DD-PBE0 on HSE06 geometries gives the B_C–F_i pair in 4H-CSi in P63mc, #186 (4H polytype, charge -1, spin 1/2, on the quasi-cubic site of C, about Cs symmetry, nucleus: C with 4 Si at 1.86 to 1.93 Å, 4.49 Å from the atom with the most spin) (remark: this charge is never the stable one) a ¹³C isotropic hyperfine parameter a_iso of 4.05 MHz, a b(¹³C) (where A∥ = a + 2b) of 1.86 MHz and a net spin within the atom's Voronoi cell of 0.015 electrons. DD-PBE0 on HSE06 geometries gives the Ru_C defect in cubic C in Fd-3m, #227 (charge -1, spin 1/2, about C3v symmetry, nucleus: C with 4 C at 1.49 to 1.55 Å, 2.7 Å from the atom with the most spin, mean of 3 alike) a ¹³C isotropic hyperfine parameter a_iso of 13.5 MHz, a b(¹³C) (where A∥ = a + 2b) of 1.28 MHz and a net spin within the atom's Voronoi cell of 0.019 electrons.